Calculated properties

gas-phase ligand exchange between TiHF3 and AlH3 to form TiH2F2 and AlH2F; r2SCAN-D4 on a saddle from the learned potential OrbMol-v2 (remark: not checked against measurements; DFT didn't confirm this saddle); electronic energy of the transition state for step 2 of 2 on the singlet pathway relative to the separated reactants -103.4 kJ mol⁻¹
wet-etch step in which water, helped by H3PO4, breaks the Si-Si bond of SiF2-Si on an edge of a ten-atom silicon cluster terminated by H (cluster model of the (100) Si face), extra explicit waters: 3, etchant: 1 M, mechanism: associative; ωB97M-V/SMD//B3LYP-D4 (remark: this method missed its lab check); ΔG_RC relative to isolated reactants (T = 25 °C) 20.8 kJ mol⁻¹; Gibbs energy change at 25 °C on going from the separated reactants to transition state 1 (Si-O formation accompanied by 2 H transfers) 64.2 kJ mol⁻¹; Gibbs free energy change for forming the intermediate adduct from the separated reactants at 25 °C 36.7 kJ mol⁻¹; Gibbs energy at 25 °C of the second activated complex (Si–Si bond scission and 2 hydrogen transfers) taking the separated reactants as zero 78.7 kJ mol⁻¹; free energy of the product complex with respect to the isolated reactants at 25 °C -69.7 kJ mol⁻¹
Pca2₁ Hf0.5Zr0.5O2 with Y on 12.5% and Mo on 6.25% of the cation sites, σ = 0, single SQS configuration, Hf13Zr13Y4Mo2O64; r2SCAN meta-GGA (remark: not checked against measurements); cell parameter a 5.312 Å; b 5.087 Å; lattice constant c 5.110 Å
amorphous In-Ga-Zn-O (In:Ga:Zn = 10:1:1), O atom (bonded to 3 In and 1 Zn; 2.88 Å from the defect) at an O vacancy with one H 2.7 Å away (charge -1; as H on metal; the missing O was bonded to 3 In; the metals nearest to the vacant site are Ga at 1.6 Å, In at 2.1 Å, In at 2.1 Å, In at 2.2 Å and In at 3.9 Å); r2SCAN meta-GGA (remark: not checked against measurements; a learned potential made the glass; it may ionize in a larger cell; metals trap two of the electrons, and in HSE06 such forms are almost never as stable as charge +1; without the cell's charged background, about 0.2 eV higher per unit of positive charge; with the core hole its sign may differ); initial-state O 1s binding energy relative to the average for oxygen in the defect-free film 0.25 eV; initial-state O 1s core-level binding energy shift relative to the same atom in the defect-free structure -0.02 eV
amorphous SiBCN with 8 at.% H (Si28B24N54C8H10 model), reaction Si-C + CH3OH → Si-OCH3 + H-C of one molecule with one Si-C bond, mean from a sample of 3 typical bonds; r2SCAN on r2SCAN+rVV10 geometries (remark: barely checked against measurements; the glass is a bond-switching model; this glass's gap and easiest reactions may be those of defects; probably about 0.2 eV too low, to judge by coupled cluster on molecules; many such bonds gave no path; at some sites the attacked bond doesn't fully break); TS energy (relative to the isolated molecule and bare glass) 4.24 eV
sapphire (aluminum oxide), Ca on the Al site neighboring a missing O atom (CaAl–VO), charge +2, spin 1/2, about C1 symmetry, nucleus: O with 3 Al at 1.84 to 1.91 Å and 1 Ca at 2.33 Å, 2.67 Å from the atom with the most spin; HSE06 hybrid DFT; p-orbital spin population in the atom's PAW sphere 0.021 electrons
β-Ga2O3 [C2/m], F on O's site next to Mg on Ga's site, charge +1, spin 1/2, on the O site with 3 Ga at a mean 1.91 Å and the Ga site with 6 O at a mean 2.00 Å, about C1 symmetry, nucleus: F with 1 Ga at 1.90 Å and 1 Mg at 2.11 Å, part of the defect, 3.1 Å from the atom with the most spin; HSE06 hybrid DFT; ∫(ρ↑ − ρ↓) dV over the atom's Voronoi cell -0.001 electrons
bare W(110) surface, one impact of a neutral 50 eV Ar atom, at peak projectile force in an impact at 75° to the surface normal on a slab at 0 K, incoming line at perpendicular distances of 1.83 and 1.43 Å from two uppermost W atoms; r2SCAN+rVV10 on r2SCAN geometries (remark: not checked against measurements; one trajectory, not a mean); relative potential energy (reference: substrate at rest, projectile far from the surface) 3.49 eV
interstitial H in amorphous Sn-Zn-O with an Sn/Zn atomic ratio of 1/1; HSE06 hybrid DFT (remark: a learned potential made the glass; not checked against measurements); site-to-site spread (SD) of the lowest single-hop O–O proton transfer barrier, q = +1 0.23 eV
asymmetric 61.9° grain boundary (1 -5 5)/(-7 -1 1) (Σ17) in bcc Ta; r2SCAN meta-GGA (remark: may depend on the cell's size); site-to-nucleus distance of the largest interstitial site 2.20 Å
Mo_n cluster (n = 4) on silylated α-cristobalite SiO2(101) (OSiMe3 coverage 2.4 nm⁻², OH coverage 2.4 nm⁻²); r2SCAN+rVV10 (remark: this method missed its lab check; reactions weren't searched for, so a lower one may exist); energy of the configuration with broken surface bonds relative to the lowest-energy intact one -2.67 eV
InGaZnO4 glass, reaction Ga-O + H2O → Ga-OH + H-O of one molecule with one Ga-O bond, mean from a sample of 3 typical bonds; rev-vdW-DF2 on r2SCAN+rVV10 geometries (remark: barely checked against measurements; a learned potential made the glass; probably about 0.2 eV too low, to judge by coupled cluster on molecules; the search is unsure in glasses with a metal; many such bonds gave no path; at some sites the attacked bond doesn't fully break; at some sites it includes a lasting rearrangement of the glass; at some sites a higher saddle may lie on the way); TS energy (relative to the isolated molecule and bare glass) 1.54 eV
gas-phase proton-transfer reaction GeCl2(NH2)2 + NH3 → GeCl(NH2)3 + HCl; transition-state theory with Eckart tunneling on PW6B95-D3(BJ)//ωB97X-D3(BJ) (remark: the same calculation in ωB97M-V missed its lab check on rates); base-10 logarithm of the limiting high-pressure rate constant k_∞ in cm³ molecule⁻¹ s⁻¹ at 100 °C -18.2; base-10 logarithm of the limiting high-pressure rate constant k_∞ in cm³ molecule⁻¹ s⁻¹ at 200 °C -17.3; base-10 logarithm of the limiting high-pressure rate constant k_∞ in cm³ molecule⁻¹ s⁻¹ at 300 °C -16.7; base-10 logarithm of the limiting high-pressure rate constant k_∞ in cm³ molecule⁻¹ s⁻¹ at 400 °C -16.2
SiF3N(CH3)2/CoSi2(110) with mixed Co/Si termination; rev-vdW-DF2 (remark: this method missed its lab check); surface binding energy of the adsorbate, E_b (negative if bound) -0.58 eV; formation energy with respect to gaseous CH4, NH3, SiH4, HF and H2 -3.15 eV
Si0.5Ge0.5(100)-2×1 with 1 ML of H (one on every dimer atom), C atom (in C6H18N3Sn; bonded to 3 H and N; one of 6 alike) of the adsorbed product of the step Si-H* + Sn(NMe2)4 → Si-Sn(NMe2)3* + HNMe2, θ = 0.82 nm⁻²; PBEsol ΔSCF on r2SCAN+rVV10 geometries (remark: not checked against measurements; one random arrangement of the alloy; the product may have lower forms); C 1s core-level shift relative to C bonded to 3 H and N in gas-phase Sn(NMe2)4 -1.14 eV
Nb3B4 [No. 71]; r2SCAN with spin–orbit coupling + Boltzmann transport (remark: the same calculation in r2SCAN missed its lab check); ρ_a(295 K), phonon-limited 8.00 micro-ohm cm; electrical resistivity due to phonon scattering at 295 K, current along b 10.5 micro-ohm cm; c-axis phonon-limited resistivity at 295 K 11.5 micro-ohm cm; orientationally averaged phonon-limited resistivity at 295 K 9.77 micro-ohm cm